First-principles data

Calculations on a lone Ge adatom on TiN(111) with a complete NH adlayer where the next N atoms would sit with r²SCAN+rVV10 (remark: this method missed its lab check on barriers; an idealized termination) yield an E_d (hopping, easiest direction) of 0.627 eV.
Calculations on gaseous Y(NH2)(NEtMe)2⁻ (doublet, anion of: amidobis(ethylmethylamido)yttrium) with ωB97X-D3(BJ) yield a lowest Hirshfeld spin population on one ethylmethylamido ligand of 0.05 and a highest Hirshfeld spin population on one ethylmethylamido ligand of 0.08.
With rev-vdW-DF2, we obtain for RuCl4(ads) → RuCl3(ads) + Cl(ads) on RuAl(110) with mixed Al/Ru termination (remark: this method puts whole depositions too far uphill) a reaction energy at infinite separation of the adsorbed species of 0.30 eV.
With PBEsol on rescaled r²SCAN geometries, we obtain for a freestanding 1.14-nm-thick (110)-oriented thin film of WSi2 (space group I4/mmm) (thickness: 5 atomic layers, top-side adsorbate: ordered N at 5.6 atoms/nm², temperature: 300 K, transport direction: [1-1-1]) (remark: not checked against measurements) a ballistic conductance per unit width at E − E_F = -0.2 eV of 7.51 G₀/nm, a ballistic conductance per unit width at E − E_F = -0.1 eV of 6.85 G₀/nm, a ballistic conductance per unit width at E − E_F = +0.1 eV of 6.27 G₀/nm and a ballistic conductance per unit width at E − E_F = +0.2 eV of 5.32 G₀/nm.
With hybrid DFT (HSE06), we obtain for a substitutional Ga impurity at the Zr site paired with a substitutional Ga impurity at the Zr site in baddeleyite (ZrO2) (charge -1, spin 1/2, about C1 symmetry, nucleus: O with 1 Ga at 1.98 Å and 1 Zr at 2.20 Å, with the most spin) (remark: this charge is never the stable one) a smallest-magnitude principal value of the ¹⁷O hyperfine tensor of 71.7 MHz, an intermediate-magnitude principal value of the ¹⁷O hyperfine tensor of 72.7 MHz, a principal component of A(¹⁷O) with the largest absolute value of -295 MHz and a core-polarization contribution to the ¹⁷O isotropic hyperfine coupling constant of 105 MHz.
With B3LYP-D4/C-PCM, we obtain for the fourth transition state in the aqueous cleavage of the Si-N bond of Si(SiH3)2(NH2)-NHSiH3 (a cluster model of silicon-rich nitride) by water (helped by H3PO4) (3 further explicit waters, etchant at 1 mol/L, associative path; at this point: H transfer) a d(Si–N) for the bond to the leaving group of 2.040 Å and a magnitude of the imaginary wavenumber of 662 cm⁻¹.
With DFT (r2SCAN), we obtain for an O vacancy plus S close to the interface between amorphous Al2O3 and β-phase Ga2O3(-201) (at a depth of 1.1 Å in amorphous Al2O3 from interface 1) (remark: one site in one model; a lower structure may be missing; includes a wider rearrangement of the stack; not checked against measurements) a binding energy E_b referenced to an isolated S atom, positive for a bound state, with the defect charge unchanged at +2 of 2.27 eV.
With ωB97M-V/SMD//B3LYP-D4, we obtain for the fourth transition state in the aqueous oxidation of the Zn-S bond of Zn(OH)(H2O)2-SH (a cluster model of ZnS) by Br2 (3 further explicit waters, etchant at 1 mol/L, multistep oxidation; at this point: Zn-S breaks) a Zn–S(leaving group) Wiberg bond index of 0.06, a net atomic charge of the zinc centre from intrinsic atomic orbitals of 1.48 e and an IAO charge on the leaving S of -0.63 e.